gaseous HfCl2(OEt)⁺ (singlet, cation of: dichloro(ethoxo)hafnium) was studied in ωB97X-D3(BJ), where its Hf Hirshfeld charge equals 1.13 e, its Hirshfeld charge per Cl atom equals -0.08 e and its partial charge of the coordinated ethoxy group in the Hirshfeld scheme equals 0.03 e.
Within ωB97X-D3(BJ), gaseous HfF4(py)⁺ (doublet, in loosely held pieces, cation of: tetrafluoro(pyridine)hafnium) is found to have a Hf Hirshfeld charge of 1.09 e, a minimum Hirshfeld atomic charge q(F) of -0.26 e, a most positive stockholder (Hirshfeld) charge of any F atom of -0.25 e, a Hirshfeld spin density on Hf of 0.01 and a Hirshfeld spin population ρ_spin of each F of 0.00.
Within ωB97X-D3(BJ), gaseous HfEtCl3⁺ (doublet, cation of: trichloro(ethyl)hafnium) is found to have a Hf Hirshfeld charge of 0.77 e, a sum of Hirshfeld atomic charges over the CH2CH3 ligand of 0.45 e, a Hirshfeld charge per Cl atom of -0.07 e, a Hirshfeld spin density on Hf of 0.18, a Hirshfeld spin population of the C2H5 ligand of 0.79 and a Hirshfeld spin population ρ_spin of each Cl of 0.01.
gaseous HfF⁺ (singlet, cation of: hafnium monofluoride) was studied in ωB97X-D3(BJ), where its Hf Hirshfeld charge equals 1.15 e and its F Hirshfeld charge equals -0.15 e.
Within ωB97X-D3(BJ), gaseous Hf(SiCl3)Cl3⁻ (doublet, anion of: trichloro(trichlorosilyl)hafnium) is found to have a Hf Hirshfeld charge of 0.36 e, a Hirshfeld charge on the trichlorosilyl ligand of -0.52 e, a lowest net charge from Hirshfeld population analysis on any single-atom Cl ligand of the central Hf of -0.30 e, a highest Hirshfeld (stockholder) charge on a single-atom chlorine ligand of the hafnium center of -0.27 e, a Hirshfeld spin density on Hf of 0.73 and a Hirshfeld spin population on the trichlorosilyl ligand of 0.16.